First-principles data

Within DFT-LDA, ordered Hf0.5Ti0.5Si2 [C2/m, no. 12] is found to have an average nearest-neighbor distance at the 10-coordinate Hf site of 2.714 Å. Within GGA-PBEsol, HfGeSi [C2/c, no. 15] is found to have an average nearest-neighbor distance at the 10-coordinate Hf site of 2.826 Å. Within GGA-PBEsol, SrHfC4 [C2/m, no. 12] is found to have an average nearest-neighbor distance at the 10-coordinate Hf site of 2.435 Å.